crystal; symmetry; theory; calculated widest band gap in the vicinity of the Fermi level [eV]; calculated electronic gap between occupied and empty levels [eV]
triclinic ordered WS₁.₅Se₀.₅; #1; rVV10; 0.941; 0.941